First-principles data

- In4AuNi2, (10-11) film, thickness ≈ 7 Å, indices referred to the ordered cell: GGA-PBEsol vacuum work function 4.11 eV
- ordered Ta0.5Nb1.5C (010) in #31, d_slab = 10.9 Å: SG4 vacuum work function 3.16 eV